{"compound": "Lu2BeO4", "space_group": "#62", "system": "ion: Sb3+", "method": "r2SCAN with spin-orbit coupling, ΔSCF", "Stokes shift energy of trivalent antimony [eV]": 1.70}